Simulation summary

Formula & Case & Functional & Remark & Isotropic component of the ¹⁷O hyperfine tensor [MHz] & Smallest-magnitude principal value of the ¹⁷O hyperfine tensor [MHz] & ¹⁷O hyperfine principal value (intermediate in magnitude) [MHz] & Largest-magnitude principal value of the ¹⁷O hyperfine tensor [MHz] \\
\hline
low-density a-InGaZnO₄ (ρ = 5.24 g/cm³) & O atom (neighbours Ga at 1.88 Å (which has 4 O), Ga at 1.96 Å (3 O), Zn at 2.02 Å (4 O), Zn at 2.20 Å (4 O); 3.05 Å from the defect) at an O vacancy holding one H (charge 0; as H on metal; the missing O was bonded to 2 Ga and 1 Zn; nearest metals Zn at 1.6 Å, Ga at 1.9 Å, Ga at 2.7 Å, Zn at 2.8 Å and Zn at 3.6 Å) & HSE06 on r²SCAN geometries & not checked against measurements; a learned potential made the glass; this form is never the stable one in HSE06 & -68.4 & -58.0 & -58.3 & -88.8 \\